With r²SCAN, we obtain for Si substitution for Hf at the (101) twin boundary in m-HfO₂ (Hf-site substitution at 3.4 Å from the boundary plane, charge 0, 0.82 nm² per solute atom) (remark: not checked against measurements) an E_seg relative to a substitutional site in bulk HfO₂ (negative if bound) of -0.02 eV.